Computed values

DD-PBE0 on HSE06 geometries gives an oxygen vacancy in bixbyite indium oxide (charge +1, spin 1/2, about C1 symmetry, nucleus: In with 6 O at 2.17 to 2.28 Å, 3.36 Å from the atom with the most spin) (remark: probably depends on the cell's size; the isotropic part lacks core polarization) a Fermi contact hyperfine parameter a of ¹¹⁵In of 169 MHz and an axial hyperfine parameter b for indium-115 (with A∥ = a + 2b) of 0.63 MHz. r2SCAN on HSE06 geometries gives nitrogen substituting for oxygen in IGZO [No. 10] (Ga and Zn ordered in rows, charge +1, spin 1, on the O site with 2 Ga and 2 Zn at a mean 1.99 Å, about Cs symmetry, nucleus: In with 6 O at 2.14 to 2.21 Å, 4.59 Å from the atom with the most spin, mean of 2 alike) (remark: this charge is never the stable one; the isotropic part lacks core polarization) a Fermi contact hyperfine parameter a of ¹¹⁵In of -13.9 MHz and an axial hyperfine parameter b for indium-115 (with A∥ = a + 2b) of 0.63 MHz.